Q: What does RPBE//rev-vdW-DF2 give for the reaction SiF3N(CH3)2* → SiF2N(CH3)2* + F* on Si-terminated IrSi(011) (axes b < a < c) (remark: not checked against measurements)?
A: The reaction energy with each species adsorbed separately is -1.54 eV.

Q: What does LAK on r²SCAN geometries give for an O atom (neighbours Ga at 1.87 Å (which has 4 O), Zn at 2.00 Å (2 O), Zn at 2.09 Å (4 O), In at 2.23 Å (6 O); 2.92 Å from the defect) at an O vacancy (charge +1; the missing O was bonded to 1 Ga and 2 Zn; nearest metals Zn at 1.8 Å, Zn at 2.6 Å, Ga at 3.5 Å, Zn at 3.6 Å and Zn at 3.6 Å) in amorphous form of InGaZnO4 (remark: not checked against measurements; a learned potential made the glass; it may ionize in a larger cell; this form is never the stable one in HSE06)?
A: The ¹⁷O Fermi contact term is -73.3 MHz, the principal ¹⁷O hyperfine coupling constant of smallest magnitude is -64.7 MHz, the oxygen-17 principal hyperfine parameter A of intermediate magnitude is -65.0 MHz and the ¹⁷O hyperfine principal value (largest in magnitude) is -90.3 MHz.

Q: What does r²SCAN on HSE06 geometries give for a vacancy on the O sublattice in sinoite (disilicon dinitride oxide) (charge -1, spin 1/2, about C1 symmetry, nucleus: Si with 3 N at 1.79 to 1.83 Å and 1 Si at 2.38 Å, 2.38 Å from the atom with the most spin)?
A: The ∫(ρ↑ − ρ↓) dV over the atom's Voronoi cell is 0.260 electrons.

Q: What does transition-state theory with Eckart tunneling on CCSD(T)//ωB97X-D3(BJ) give for the gas-phase ligand exchange SiCl4 + BH3 → SiHCl3 + BH2Cl (remark: not checked against measurements)?
A: The log10(k∞/cm³ molecule⁻¹ s⁻¹) at 100 °C is -23.0, the log10(k∞/cm³ molecule⁻¹ s⁻¹) at 200 °C is -20.9, the log10(k∞/cm³ molecule⁻¹ s⁻¹) at 300 °C is -19.4 and the log10(k∞/cm³ molecule⁻¹ s⁻¹) at 400 °C is -18.4.

Task: estimate the transition-state theory with Eckart tunneling on ωB97M-V//ωB97X-D3(BJ) result for the silyl-transfer reaction NbF5 + Si2Cl6 → Nb(SiCl3)F4 + SiCl3F in the gas phase (remark: not checked against measurements).
Answer: log10(k∞/cm³ molecule⁻¹ s⁻¹) at 100 °C -32.8, log10(k∞/cm³ molecule⁻¹ s⁻¹) at 200 °C -29.1, log10(k∞/cm³ molecule⁻¹ s⁻¹) at 300 °C -26.7 and log10(k∞/cm³ molecule⁻¹ s⁻¹) at 400 °C -24.9

Q: What does PBEsol on HSE06 geometries give for a vacancy on the O sublattice next to La incorporated on the Hf sublattice in m-hafnium oxide (charge -2, spin 1/2, on the O site with 3 Hf at a mean 2.08 Å, about C1 symmetry, nucleus: Hf with 7 O at 2.05 to 2.24 Å, 3.53 Å from the atom with the most spin) (remark: hardly checked against measurements for such a metal; the orbital term is left out, and may be large; the isotropic part lacks core polarization)?
A: The A_iso(¹⁷⁷Hf) is 14.4 MHz and the dipolar ¹⁷⁷Hf hyperfine coupling constant T (A∥ = a_iso + 2T) is 0.56 MHz.

Task: estimate the HISS result for C on Si's site with added H near the interface of HfO2/SiO2 on Si0.75Ge0.25(001) strained to Si (3.1 Å into the Si0.75Ge0.25 from interface 1, the upper (001) face of Si0.75Ge0.25 against SiO2) (remark: one site in one model; not checked against measurements).
Answer: ΔE(passivation) with H2 molecules as the source or sink of atoms, for εF at midgap in Si0.75Ge0.25 (negative values exothermic) 0.08 eV

Q: What does r²SCAN+rVV10 give for a free-standing (001) film of 6 cation layers cut from polar orthorhombic (Pca21) Hf0.5Zr0.5O2 (polar axis c, Hf and Zr in alternate planes, with 2 NH3 taken up on each face per 26 Å² cell, faces named by its polarization as cut) (remark: not checked against measurements; the film left that phase as it relaxed, and what it became depends on the search)?
A: The out-of-plane distance between metal-ion layers 1 and 2, numbered from the positively poled face is 2.276 Å, the out-of-plane distance between metal-ion layers 2 and 3, numbered from the positively poled face is 2.835 Å, the out-of-plane distance between metal-ion layers 3 and 4, numbered from the positively poled face is 2.306 Å, the out-of-plane distance between metal-ion layers 4 and 5, numbered from the positively poled face is 2.834 Å and the out-of-plane distance between metal-ion layers 5 and 6, numbered from the positively poled face is 2.309 Å.